First-principles data

α-cristobalite SiO2 cut along the (101) plane and hydroxylated to 4.9 Q³ Si–OH groups per nm², etch step (*O)2SiF2 + H2(g) → (*O)SiHF2 + *OH (H2 breaking the Si-O back bond; once the site has reacted with 1 HF), simulation box with 1.63 nm² in-plane area; transition-state theory on rev-vdW-DF2//r2SCAN+rVV10 (remark: r2SCAN+rVV10 missed its lab check on barriers); log10 of the rate of crossing the barrier in s⁻¹ (from the gas at 1 Torr, per free site, 25 °C) -34.8; log10 of the rate of crossing the barrier in s⁻¹ (from the gas at 1 Torr, per free site, 250 °C) -18.5; log10 of the rate of crossing the barrier in s⁻¹ (from the gas at 1 Torr, per free site, 600 °C) -9.9